DFT results

We ran r2SCAN meta-GGA on the (100) surface of Al8Cu6LaTlO24 in Pm-3, cubic and found that its surface energy is 1.60 J/m2.
We ran r2SCAN+rVV10 on the (21-30) surface of Rh9Ca3K2P7 in P-6, hexagonal and found that its surface energy is 1.09 J/m2.
We ran r2SCAN meta-GGA on the (150) surface of Bi2TiO5 in P1 and found that its surface energy is 0.79 J/m2.
When the (010) surface of Cu2NiSr3 in Cmcm, orthorhombic (treated as non-magnetic) is calculated with r2SCAN meta-GGA, the surface energy is 0.33 J/m2.